Computed values

Q: What does HSE06+D3 give for Cu$_2$Ga$_2$Te$_3$S (C2, no. 5)?
A: The bulk modulus K at the HSE06 level is 66 GPa, the modulus of rigidity from HSE06 is 30 GPa, the Young's modulus calculated with HSE06 is 78 GPa, the mean sound velocity v$_m$ is 2.522 km/s and the G$_{min}$ is 18.3 GPa.

Task: estimate the r²SCAN result for Ca$_8$As$_5$Br (I$\bar{4}$, no. 82).
Answer: computed band-gap energy 1.87 eV

Task: estimate the r²SCAN result for Ti$_3$GaO(132) surface (Cmcm, no. 63).
Answer: work function Φ 3.78 eV

Q: What does diffusion Monte Carlo on cohesion (with LDA's fixed nodes, against r2SCAN+rVV10) give for Na$_6$BaI$_8$ (Fm$\bar{3}$m, no. 225)?
A: The cohesive energy correction ΔE$_{coh}$ from diffusion quantum Monte Carlo is 0.00 eV per atom.

Task: estimate the r²SCAN result for the (01-18) surface of Zr4C3N (R-3m).
Answer: work function Φ 3.27 eV

Task: estimate the HSE06 result for Sr$_2$H$_3$I (P$\bar{3}$m1, no. 164).
Answer: computed band-gap energy 3.00 eV

Task: estimate the r2SCAN+rVV10 result for SrIn$_2$I$_8$ (C2/m, no. 12).
Answer: mass per unit volume 4.46 g/cc, energy relative to the most stable decomposition products 33 meV/atom and cohesion energy 2.66 eV per atom

Task: estimate the r2SCAN+rVV10 result for Ag$_2$BeSnS$_4$ (I$\bar{4}$2m, no. 121).
Answer: mass per unit volume 4.70 g/cc, energy relative to the most stable decomposition products 51 meV/atom and cohesion energy 3.76 eV per atom